Li2RuIn (F-43m) was studied in DFT-r2SCAN, where its intrinsic resistivity at 300 K equals 13.9 μΩ-cm.

Within DFT-PBEsol, HfRu2Sb (P4/mmm) is found to have an intrinsic resistivity at 300 K of 43.8 μΩ-cm.

Within DFT-r2SCAN, Mo2RuAl (Immm) is found to have an intrinsic resistivity at 300 K of 11.6 μΩ-cm.

Zr2Pd3Ag (P4mm) was studied in DFT-r2SCAN, where its intrinsic resistivity at 300 K equals 9.4 μΩ-cm.

Ru2CuAl9 (P-3m1) was studied in DFT-r2SCAN, where its intrinsic resistivity at 300 K equals 22.2 μΩ-cm.

CaMgAu2Si (I-4m2) (lattice fixed to that of CaMgAu2Al) was studied in DFT-r2SCAN, where its intrinsic resistivity at 300 K equals 33.7 μΩ-cm.

Within DFT-PBEsol, La2ScSn2 (Immm) (lattice fixed to that of La2ScGe2) is found to have an intrinsic resistivity at 300 K of 53.1 μΩ-cm.

Within DFT-PBEsol, Ti2VC2Si (P-6m2) is found to have an intrinsic resistivity at 300 K of 38.3 μΩ-cm.

Mo3As (Pm-3n) was studied in DFT-PBEsol, where its intrinsic resistivity at 300 K equals 22.7 μΩ-cm.

Within DFT-PBEsol, HfAl7 (Fm-3m) is found to have an intrinsic resistivity at 300 K of 15.8 μΩ-cm.

Within DFT-PBEsol, Ba2CuZnGe2 (P-6m2) is found to have an intrinsic resistivity at 300 K of 43.4 μΩ-cm.

Within DFT-r2SCAN, RhSn2 (I4/mcm) (on the lattice of CoSn2) is found to have an intrinsic resistivity at 300 K of 10.4 μΩ-cm.